Simulation summary

1. polar orthorhombic HfO2, interstitial As (As_{i}) diffusion, charge state -1: DFT (r2SCAN) (remark: this method missed its lab check) migration energy barrier in the [1 0 0] direction 0.56 eV
2. K2Zn(H2P2O7)2·2H2O (#2), point defect V_{K}: r2SCAN with HSE06 band edges (remark: further charges may be stable) number of unpaired spins in charge state 0 1, number of unpaired spins in charge state -1 0.00